DFT results

adsorbate-free Rh(111), Cl atom (in CH3Cl2Si; bonded to Si, and to Rh of the surface; one of 2 alike) of reacted SiMeCl3 (split into CH3Cl2Si (on Rh) and Cl (on Rh)), adsorbed at a surface density of 1.01 × 10¹⁴ per cm² by r²SCAN ΔSCF on r²SCAN+rVV10 geometries (remark: not checked against measurements; other products may be lower) → core-level Cl 2p3/2 binding-energy shift (relative to Cl bonded to Si in gaseous SiMeCl3, after adding the adsorbate-free surface's work function) -2.08 eV, initial-state part of the Cl 2p3/2 shift (relative to Cl bonded to Si in gaseous SiMeCl3, after adding the adsorbate-free surface's work function) 0.80 eV, final-state (screening) part of the Cl 2p3/2 shift (relative to Cl bonded to Si in gaseous SiMeCl3, after adding the adsorbate-free surface's work function) -2.88 eV
CH$_{3}$-terminated amorphous SiO$_{2}$ (4.1 Si-CH$_{3}$ nm⁻²), Cl atom (bonded to Si of the surface) of reacted ZrCl4 (split into Cl3Zr (on O) and Cl (on Si)), adsorbed at a surface density of 0.69 × 10¹⁴ per cm² by PBEsol ΔSCF on r²SCAN+rVV10 geometries (remark: not checked against measurements; one small patch, and a learned potential made the glass; other products may be lower) → core-level Cl 2p3/2 binding-energy shift (relative to Cl bonded to Zr in gaseous ZrCl4) -1.36 eV
adsorbate-free Mo(110), Cl atom (in ClMoO; bonded to Mo, and to Mo of the surface) of reacted MoOCl4 (split into ClMoO (on Mo) and 3 × Cl (on Mo)), adsorbed at a surface density of 0.89 × 10¹⁴ per cm² by r²SCAN ΔSCF on r²SCAN+rVV10 geometries (remark: not checked against measurements; other products may be lower) → core-level Cl 2p3/2 binding-energy shift (relative to Cl bonded to Mo in gaseous MoOCl4, after adding the adsorbate-free surface's work function) -2.32 eV, initial-state part of the Cl 2p3/2 shift (relative to Cl bonded to Mo in gaseous MoOCl4, after adding the adsorbate-free surface's work function) -0.16 eV, final-state (screening) part of the Cl 2p3/2 shift (relative to Cl bonded to Mo in gaseous MoOCl4, after adding the adsorbate-free surface's work function) -2.16 eV
hydroxylated α-Al2O3(0001), with 15.3 bridging OH per nm², Cl atom (in Cl2Hf; bonded to Hf; accepting an H bond from O) of the adsorbed product of the step O-H* + O-HfCl3* → (O)2HfCl2* + HCl (earlier: HfCl4 binds at O-H and loses Cl as HCl), coverage 0.73 per nm² by PBEsol ΔSCF on r²SCAN+rVV10 geometries (remark: not checked against measurements; the product may have lower forms) → core-level Cl 2p3/2 binding-energy shift (relative to Cl bonded to Hf in gaseous HfCl4) -3.33 eV
Ru(0001) surface with a 1/4 ML p(2×2) oxygen adlayer in hcp hollow sites, Cl atom (bonded to Zr) of intact adsorbed ZrCl4, adsorbed at a surface density of 0.99 × 10¹⁴ per cm² by r²SCAN ΔSCF on r²SCAN+rVV10 geometries (remark: not checked against measurements) → core-level Cl 2p3/2 binding-energy shift (relative to Cl bonded to Zr in gaseous ZrCl4, after adding the adsorbate-free surface's work function) -2.36 eV, initial-state part of the Cl 2p3/2 shift (relative to Cl bonded to Zr in gaseous ZrCl4, after adding the adsorbate-free surface's work function) -0.47 eV, final-state (screening) part of the Cl 2p3/2 shift (relative to Cl bonded to Zr in gaseous ZrCl4, after adding the adsorbate-free surface's work function) -1.89 eV
pristine (010) facet of Pnma NiSi (smallest lattice constant b), Cl atom (in Cl3Ti; bonded to Ti, and to Si of the surface; one of 2 alike) of reacted TiCl4 (split into Cl3Ti (on Ni and Si) and Cl (on Si)), adsorbed at a surface density of 0.89 × 10¹⁴ per cm² by PBEsol ΔSCF on r²SCAN+rVV10 geometries (remark: not checked against measurements; the thin slab distorts; the surface is metastable, as it has a lower form; other products may be lower) → core-level Cl 2p3/2 binding-energy shift (relative to Cl bonded to Ti in gaseous TiCl4, after adding the adsorbate-free surface's work function) -2.35 eV
Si(100)-(2×1) with one NH$_{2}$ and one H coadsorbed on each dimer in a non-alternating arrangement along the row, Cl atom (bonded to Al; accepting an H bond from N) of intact adsorbed AlMe2Cl, adsorbed at a surface density of 0.85 × 10¹⁴ per cm² by PBEsol ΔSCF on r²SCAN+rVV10 geometries (remark: not checked against measurements) → core-level Cl 2p3/2 binding-energy shift (relative to Cl bonded to Al in gaseous AlMe2Cl) -2.61 eV
amorphous InGaZnO$_{4}$ surface at a coverage of 6.9 OH per nm², Cl atom (bonded to Ga of the surface) of reacted SiHCl3 (split into Cl2HSi (on O) and Cl (on Ga)), adsorbed at a surface density of 0.86 × 10¹⁴ per cm² by r²SCAN ΔSCF on r²SCAN+rVV10 geometries (remark: not checked against measurements; one small patch, and a learned potential made the glass; the surface is metastable, as it has a lower form; other products may be lower) → core-level Cl 2p3/2 binding-energy shift (relative to Cl bonded to Si in gaseous SiHCl3) -3.08 eV, initial-state part of the Cl 2p3/2 shift (relative to Cl bonded to Si in gaseous SiHCl3) -1.78 eV, final-state (screening) part of the Cl 2p3/2 shift (relative to Cl bonded to Si in gaseous SiHCl3) -1.30 eV
hydroxylated m-HfO$_{2}$(001) at a bridging OH coverage of 7.6 nm⁻², Cl atom (in Cl3Hf; bonded to Hf; one of 2 alike) of the adsorbed product of the step O-H* + HfCl4 → O-HfCl3* + HCl, adsorbed at a surface density of 0.95 × 10¹⁴ per cm² by PBEsol ΔSCF on r²SCAN+rVV10 geometries (remark: not checked against measurements; the product may have lower forms) → core-level Cl 2p3/2 binding-energy shift (relative to Cl bonded to Hf in gaseous HfCl4) -2.78 eV
β-Si$_{3}$N$_{4}$(0001) slab terminated by 6.0 NH$_{2}$ and 6.0 NH per square nanometer of surface, Cl atom (in Cl2H2NZr; bonded to Zr; accepting an H bond from N; Cl-Zr 2.52 Å) of the adsorbed product of the step N-ZrCl3* + NH3 → N-ZrCl2(NH2)* + HCl (earlier: ZrCl4 binds at N-H and loses Cl as HCl), adsorbed at a surface density of 0.67 × 10¹⁴ per cm² by HSE06 ΔSCF on r²SCAN+rVV10 geometries (remark: not checked against measurements; the product may have lower forms) → core-level Cl 2p3/2 binding-energy shift (relative to Cl bonded to Zr in gaseous ZrCl4) -4.14 eV
CoSi$_{2}$(111) (bare, Si-Co-Si termination), Cl atom (in Cl2In; bonded to In) of reacted InCl3 (split into Cl2In (on Co and Si) and Cl (on Co and Si)), adsorbed at a surface density of 0.91 × 10¹⁴ per cm² by r²SCAN ΔSCF on r²SCAN+rVV10 geometries (remark: not checked against measurements; other products may be lower; a charge-transfer final state, so the main line may lie higher) → core-level Cl 2p3/2 binding-energy shift (relative to Cl bonded to In in gaseous InCl3, after adding the adsorbate-free surface's work function) -2.30 eV, final-state (screening) part of the Cl 2p3/2 shift (relative to Cl bonded to In in gaseous InCl3, after adding the adsorbate-free surface's work function) -2.02 eV
bare RuAl(110), Cl atom (bonded to W, and to Ru of the surface; one of 4 alike) of intact adsorbed WCl5, coverage 1.00 per nm² by r²SCAN ΔSCF on r²SCAN+rVV10 geometries (remark: not checked against measurements; at best metastable, as a reacted form is lower; may include a change of magnetic state) → core-level Cl 2p3/2 binding-energy shift (relative to Cl bonded to H in gaseous HCl, after adding the adsorbate-free surface's work function) -4.10 eV, final-state (screening) part of the Cl 2p3/2 shift (relative to Cl bonded to H in gaseous HCl, after adding the adsorbate-free surface's work function) -4.25 eV
adsorbate-free Al(111), Cl atom (bonded to Al of the surface; Cl-surface Al 2.09 Å) of the adsorbed product of the step MoO2Cl* → MoO2* + Cl* (earlier: MoO2Cl2 dissociates at its bond to Cl), adsorbed at a surface density of 0.91 × 10¹⁴ per cm² by PBEsol ΔSCF on r²SCAN+rVV10 geometries (remark: not checked against measurements; the product may have lower forms) → core-level Cl 2p3/2 binding-energy shift (relative to Cl bonded to Mo in gaseous MoO2Cl2, after adding the adsorbate-free surface's work function) -3.22 eV
adsorbate-free Cu(111), Cl atom (bonded to Mo, and to Cu of the surface; one of 2 alike) of intact adsorbed MoOCl4, adsorbed at a surface density of 1.14 × 10¹⁴ per cm² by r²SCAN ΔSCF on r²SCAN+rVV10 geometries (remark: not checked against measurements; at best metastable, as a reacted form is lower) → core-level Cl 2p3/2 binding-energy shift (relative to Cl bonded to Mo in gaseous MoOCl4, after adding the adsorbate-free surface's work function) -2.44 eV, initial-state part of the Cl 2p3/2 shift (relative to Cl bonded to Mo in gaseous MoOCl4, after adding the adsorbate-free surface's work function) -0.21 eV, final-state (screening) part of the Cl 2p3/2 shift (relative to Cl bonded to Mo in gaseous MoOCl4, after adding the adsorbate-free surface's work function) -2.23 eV
bare (100) face of TiN, Cl atom (bonded to Ti of the surface; one of 2 alike) of the adsorbed product of the step HfCl3* → HfCl2* + Cl* (earlier: HfCl4 dissociates at its bond to Cl), adsorbed at a surface density of 0.86 × 10¹⁴ per cm² by r²SCAN ΔSCF on r²SCAN+rVV10 geometries (remark: not checked against measurements; the product may have lower forms) → core-level Cl 2p3/2 binding-energy shift (relative to Cl bonded to Hf in gaseous HfCl4, after adding the adsorbate-free surface's work function) -5.48 eV, initial-state part of the Cl 2p3/2 shift (relative to Cl bonded to Hf in gaseous HfCl4, after adding the adsorbate-free surface's work function) -3.17 eV, final-state (screening) part of the Cl 2p3/2 shift (relative to Cl bonded to Hf in gaseous HfCl4, after adding the adsorbate-free surface's work function) -2.31 eV
Ir(111)-(2×2) with 0.25 ML of O in fcc sites, Cl atom (in Cl2P; bonded to P, and to Ir of the surface) of reacted PCl3 (split into Cl2P (on Ir and O) and Cl (on Ir)), adsorbed at a surface density of 0.98 × 10¹⁴ per cm² by r²SCAN ΔSCF on r²SCAN+rVV10 geometries (remark: not checked against measurements; other products may be lower) → core-level Cl 2p3/2 binding-energy shift (relative to Cl bonded to P in gaseous PCl3, after adding the adsorbate-free surface's work function) -1.81 eV, initial-state part of the Cl 2p3/2 shift (relative to Cl bonded to P in gaseous PCl3, after adding the adsorbate-free surface's work function) 1.06 eV, final-state (screening) part of the Cl 2p3/2 shift (relative to Cl bonded to P in gaseous PCl3, after adding the adsorbate-free surface's work function) -2.87 eV
dimerized (100) surface of Si$_{0.5}$Ge$_{0.5}$ with (2×1) periodicity and one hydrogen atom adsorbed on each dimer atom, Cl atom (bonded to Si of the surface) of reacted GeCl4 (split into Cl3Ge (on Ge) and Cl (on Si)), adsorbed at a surface density of 0.82 × 10¹⁴ per cm² by HSE06 ΔSCF on r²SCAN+rVV10 geometries (remark: not checked against measurements; one random arrangement of the alloy; other products may be lower) → core-level Cl 2p3/2 binding-energy shift (relative to Cl bonded to Ge in gaseous GeCl4) -2.75 eV